{"compound": "gallium zinc oxide (amorphous, 5 Ga per 1 Zn)", "system": "12 Zn atoms, defect-free, quenched sample 4", "method": "HSE06 on r²SCAN geometries", "remark": "such values missed their lab check; a learned potential made the glass", "absolute zinc-67 quadrupolar coupling C_Q averaged over all zinc atoms [MHz]": 23.9, "average absolute ⁶⁷Zn NQCC (C_Q) across the 8 sites bonded to 4 O atoms [MHz]": 25.0, "average absolute ⁶⁷Zn NQCC (C_Q) across the 3 sites bonded to 5 O atoms [MHz]": 12.4}
{"compound": "amorphous In-Ga-Zn oxide (In:Ga:Zn = 1:3:2)", "system": "24 Zn atoms, defect-free, quenched sample 6", "method": "r2SCAN", "remark": "such values missed their lab check; a learned potential made the glass", "absolute zinc-67 quadrupolar coupling C_Q averaged over all zinc atoms [MHz]": 22.2, "average absolute ⁶⁷Zn NQCC (C_Q) across the 15 sites bonded to 4 O atoms [MHz]": 23.7, "average absolute ⁶⁷Zn NQCC (C_Q) across the 9 sites bonded to 5 O atoms [MHz]": 19.7}